Calculated properties

PBE run on δ-MoN (P63mc), +2.4% biaxial strain in the (0001) plane, other dimensions held finished: density of states N(E) averaged over approximately EF ± 0.4 eV = 0.404 states/eV per atom, average in-plane normal stress (+ tensile, − compressive) = 15.02 GPa
LDA run on trigonal Hf3 S5 Te5 Zr2 (P3m1, No. 156), (0001)-plane biaxial strain: +0.5% (remark: doubtful) finished: density of states N(E) averaged over approximately EF ± 0.4 eV = 0.220 states/eV per atom
PBE run on trigonal C2 Ge1 Si3 (P3m1, No. 156) (remark: doubtful) finished: density of states N(E) averaged over approximately EF ± 0.4 eV = 0.156 states/eV per atom
LDA run on trigonal Ag1 Al3 Ni1 (P3m1, No. 156) finished: density of states N(E) averaged over approximately EF ± 0.4 eV = 0.220 states/eV per atom
r2SCAN run on rhombohedral N6 Nb1 Ta5 (R3, No. 146), under an applied pressure of 12 GPa finished: density of states N(E) averaged over approximately EF ± 0.4 eV = 0.205 states/eV per atom
LDA run on hexagonal B5 N6 Sb1 (P-6m2, No. 187) finished: density of states N(E) averaged over approximately EF ± 0.4 eV = 0.131 states/eV per atom
r2SCAN run on monoclinic As5 Ni1 Os3 Sb3 (Pm, No. 6), (001)-plane biaxial strain: -1% (remark: doubtful) finished: density of states N(E) averaged over approximately EF ± 0.4 eV = 0.250 states/eV per atom
r2SCAN run on hexagonal Mn1 Nb4 S8 (P6_3/mmc, No. 194) (remark: not the ground state) finished: density of states N(E) averaged over approximately EF ± 0.4 eV = 0.322 states/eV per atom, spin polarisation near the Fermi level = 45.13 %, maximum local spin moment = 3.574 μ_B; vs experimental value: Mn0.25NbS2 (alloy): ordered moment 3.4 μB (for Mn, 4.2 K)
r2SCAN run on Pd2PSb2Br (P21) finished: density of states N(E) averaged over approximately EF ± 0.4 eV = 0.315 states/eV per atom
WC run on tetragonal Cs1 F6 K1 W1 (I-4m2, No. 119) (remark: doubtful) finished: density of states N(E) averaged over approximately EF ± 0.4 eV = 0.851 states/eV per atom
vdW-DF-C09 run on TiTa2Al9 (Fmmm), +0.5% biaxial strain in the (001) plane finished: density of states N(E) averaged over approximately EF ± 0.4 eV = 0.266 states/eV per atom
AM05 run on Rh5B4 (P63/mmc), at 2 GPa finished: density of states N(E) averaged over approximately EF ± 0.4 eV = 0.326 states/eV per atom